DFT results

Q: What does HSE06 give for TaWGeSi3 (No. 99)?
A: The electronic DOS in a window of about ±0.4 eV centered on the Fermi energy is 0.189 states/eV per atom.

Task: estimate the HSEsol result for Pb2SSe(110) surface (No. 141) (t_film = 8.5 Å).
Answer: ionization potential 5.06 eV

Q: What does PET-OMAD-S (machine-learned potential) give for IrRh8 (I4/mmm)?
A: The arithmetic mean of the Voigt and Reuss shear moduli is 186.7 GPa, the Hill-averaged Young's modulus is 459.6 GPa, the elastic tensor component C11 is 552.0 GPa, the elastic tensor component C12 is 124.3 GPa, the elastic tensor component C13 is 179.9 GPa and the elastic tensor component C33 is 489.3 GPa.

Task: estimate the HSE06 result for a neutral carbon-on-nitrogen antisite defect (site 3 of 3) in Ta4Nb4CN3 (No. 156) (48-atom simulation cell, with respect to the elemental phases) (remark: doubtful: it includes the strain energy of another functional's geometry).
Answer: E_form 0.35 eV

Task: estimate the PBEsol result for a neutral nitrogen monovacancy in Hf3C2N (No. 164) (simulation box of 54 atoms).
Answer: electronic DOS in a window of about ±0.4 eV centered on the Fermi energy 0.166 states/eV per atom

Q: What does PBEsol give for Li2B2Se3S (No. 5)?
A: The relative permittivity εr (electronic contribution, averaged over directions) is 6.243 and the long-wavelength refractive index n∞ averaged over polarisation directions is 2.499.

Q: What does PBEsol give for a neutral tin-on-tellurium antisite defect (site 2 of 2) in SnSTe (No. 5) (24-atom simulation cell, with respect to the elemental phases)?
A: The E_form is -0.12 eV.

Task: estimate the PBEsol result for CuBSSe (No. 9).
Answer: electron effective mass m* 0.43 mₑ

Task: estimate the HSE12s+SOC result for Mg2Cd2ZnS5 (No. 44).
Answer: calculated minimum direct band gap 3.144 eV and reciprocal of the direction-averaged inverse hole effective mass 0.607 mₑ

Q: What does PBEsol give for a neutral Os-on-I antisite (site 4 of 5) in La6OsI10 (P-1) (34-atom cell)?
A: The total magnetization of the cell is 1 Bohr magnetons and the largest atomic spin magnetic moment is 0.058 Bohr magnetons.

Task: estimate the PET-OMat-S (machine-learned potential) result for Nb substituting for Hf in Hf2TiS2Se4 (P-3m1) (1 in 8) (remark: doubtful: it includes the strain energy of another functional's geometry).
Answer: substitution energy E_sub 1.68 eV

Q: What does PBEsol give for a (010) film of SrAu2AgGe (about 9 Å thick ({100} on the underlying tetragonal axes))?
A: The calculated band gap is 0.00 eV.